First-principles data

According to DFT-r2SCAN, Y at the Σ3 (110) twist grain boundary in bcc Mo (substituting on the most compressed Mo site, one solute atom per 0.84 nm²) (remark: this method missed its lab check) has a segregation energy from a substitutional site in bulk Mo (negative if bound) of 0.21 eV. According to rev-vdW-DF2, Zr at the Mo(110)/bilayer graphene coincidence interface (1 solute atom/1.12 nm², supercell matching 16:22 surface cells, rotation θ = 6.2°, ε(graphene) = -0.1%, -2.6%) (remark: not checked against measurements; an idealized interface, with no sites tried inside the graphene) has a segregation energy from a substitutional site in bulk Mo (negative if bound) (most stable site) of -1.64 eV. At the DFT-r2SCAN level, interfacial Ni at coincident Mo(110)/Ti(0001) (solute coverage 1 atom per 1.05 nm², 15:14 coincidence cell, 0.4° rotation, Ti strained 1.4% and -0.6%) (remark: not checked against measurements; an idealized interface, with no sites tried inside the Ti; the partner has distorted; may depend strongly on the coverage) shows a segregation energy from a substitutional site in bulk Mo (negative if bound) (most stable site) of -2.01 eV. At the DFT-r2SCAN level, V segregant at the Ti-terminated Mo(110)/TiN(111) coincidence interface (most compressed Mo site substituted (one solute per 0.98 nm²), 14:13 commensurate cells, misorientation 0.8°, TiN strains 0.2% and -2.7%) (remark: not checked against measurements; an idealized interface, with no sites tried inside the TiN) shows a segregation energy from a substitutional site in bulk Mo (negative if bound) of 0.07 eV. At the DFT-r2SCAN level, Bi at the coincidence interface of Mo(110) with O-terminated α-quartz SiO2(0001) (substituting on the most open Mo site, one solute atom per 1.19 nm², matched at 17:6 surface cells, rotated by 4.7°, SiO2 strained by -0.9% and -4.3%) (remark: not checked against measurements; an idealized interface, with no sites tried inside the SiO2; the partner has distorted) shows a segregation energy from a substitutional site in bulk Mo (negative if bound) of -0.86 eV.